β-HfMo₂O₈
functional: DFT (r2SCAN)
theoretical density: 5.83 g/cm^3
ΔE vs. competing phases: -6 meV/atom
energy of cohesion: 6.22 eV atom⁻¹

RbSi2P3 (C2/c)
functional: DFT (r2SCAN)
theoretical density: 2.76 g/cm^3
ΔE vs. competing phases: -84 meV/atom
energy of cohesion: 3.82 eV atom⁻¹

SnOF₂ (Pnma, orthorhombic)
functional: r2SCAN+rVV10
theoretical density: 5.40 g/cm^3
ΔE vs. competing phases: 70 meV/atom
energy of cohesion: 4.36 eV atom⁻¹
experiment: SnOF2 (cubic): density 4.77 g/cm³

CsHf₂₀C₁₆Sb₈ (P3̄m1, trigonal)
functional: r2SCAN+rVV10
theoretical density: 9.79 g/cm^3
ΔE vs. competing phases: 1 meV/atom
energy of cohesion: 7.19 eV atom⁻¹
N(EF): 0.15 per eV per atom

Nb₃CN₄ (P4₂/n, tetragonal)
functional: DFT (r2SCAN)
theoretical density: 5.38 g/cm^3
ΔE vs. competing phases: 581 meV/atom
energy of cohesion: 6.24 eV atom⁻¹
N(EF): 0.22 per eV per atom

Hf₄GaGe (I422, tetragonal)
functional: DFT (r2SCAN)
theoretical density: 12.27 g/cm^3
ΔE vs. competing phases: -15 meV/atom
energy of cohesion: 6.02 eV atom⁻¹
N(EF): 0.57 per eV per atom

MgCuAs (F4̄3m, cubic)
functional: DFT (r2SCAN)
theoretical density: 5.35 g/cm^3
ΔE vs. competing phases: 52 meV/atom
energy of cohesion: 3.22 eV atom⁻¹
N(EF): 0.02 per eV per atom

Li₂CoSiO₄ (Pmn2₁, orthorhombic)
functional: r2SCAN+U
theoretical density: 3.38 g/cm^3
ΔE vs. competing phases: -31 meV/atom

RbNi₁₂CuZn₉Sb₂ (P4/nmm, tetragonal)
functional: DFT (r2SCAN)
theoretical density: 7.89 g/cm^3
ΔE vs. competing phases: 39 meV/atom
energy of cohesion: 3.36 eV atom⁻¹
N(EF): 0.44 per eV per atom

LaGa₂ (P6/mmm, hexagonal)
functional: revTPSS
theoretical density: 6.63 g/cm^3
N(EF): 0.51 per eV per atom

MgTe (P4₂/mnm, tetragonal)
functional: DFT (r2SCAN)
theoretical density: 3.58 g/cm^3
ΔE vs. competing phases: 33 meV/atom
energy of cohesion: 3.02 eV atom⁻¹
experiment: MgTe (phase not stated): cohesive energy 132 kcal/mol, or 2.86 eV per atom (four-coordinate structure); MgTe (wurtzite, P63mc): density 3.85 g/cm³

Pd₂FeAl (I4/mmm, tetragonal)
functional: DFT (r2SCAN)
theoretical density: 8.73 g/cm^3
ΔE vs. competing phases: 118 meV/atom
energy of cohesion: 4.62 eV atom⁻¹
N(EF): 0.57 per eV per atom

H₂Si₂C₂O (P3̄m1, trigonal)
functional: r2SCAN+rVV10
theoretical density: 2.43 g/cm^3
ΔE vs. competing phases: 54 meV/atom
energy of cohesion: 5.48 eV atom⁻¹

Lu₁₅In₄ZrN₂₀ (R3m, rhombohedral)
functional: DFT (r2SCAN)
theoretical density: 10.98 g/cm^3
ΔE vs. competing phases: 40 meV/atom
energy of cohesion: 6.04 eV atom⁻¹
N(EF): 0.07 per eV per atom

LiTa4B5 (Cmcm)
functional: DFT (r2SCAN)
theoretical density: 11.76 g/cm^3
ΔE vs. competing phases: 192 meV/atom
energy of cohesion: 7.01 eV atom⁻¹
N(EF): 0.34 per eV per atom

GdCuHg₇Zn₇Se₈S₈ (Cm, monoclinic)
functional: r2SCAN+rVV10
theoretical density: 6.41 g/cm^3
ΔE vs. competing phases: 123 meV/atom
energy of cohesion: 2.84 eV atom⁻¹